First-principles data

HSE06 run on K2CuBr4 (P4/mmm) finished: calculated Eg (direct) = 2.24 eV
r²SCAN run on Ag3MgF6 (P21/c) finished: elastic stiffness C44 = 20.7 GPa, elastic stiffness C55 = 13.6 GPa, elastic stiffness C66 = 26.4 GPa, elastic stiffness C15 = 11.0 GPa, elastic stiffness C25 = 7.3 GPa, elastic stiffness C35 = -2.2 GPa
r2SCAN+rVV10 run on Ce4Sb3 (I-43d) finished: logarithmic derivative of the magnetic moment with respect to volume = 0.30, bulk modulus B = 58.0 GPa
r2SCAN+U run on RbMn3FeO8 (Cm) finished: electron mass parallel to the b-axis = 2.9 m_e, effective electron mass in the a direction = 6.3 m_e
r²SCAN run on NbNi5Pt2 (Pbam) finished: volume per atom = 12.6 Å³ per atom
r²SCAN run on V4Mo2Ru3 (P-3m1) finished: V 3d orbital occupancy per atom = 3.8, normalized first moment of the occupied V 3d projected density of states about EF = -2.33 eV, Mo 4d orbital occupancy per atom = 5.4, normalized first moment of the occupied Mo 4d projected density of states about EF = -2.58 eV, Ru 4d orbital occupancy per atom = 7.2, normalized first moment of the occupied Ru 4d projected density of states about EF = -3.24 eV
r2SCAN+rVV10 run on C13H15N3O2S (P-1) finished: effective mass of holes at 2° to the a-axis = 6.8 m_e, effective hole mass at 4 degrees from the direction perpendicular to the a–c plane = 12 m_e, effective hole mass along a direction tilted 4° from the c axis = 35 m_e
r²SCAN run on Y6SeO12 (R-3) finished: electron effective mass = 1.10 m_e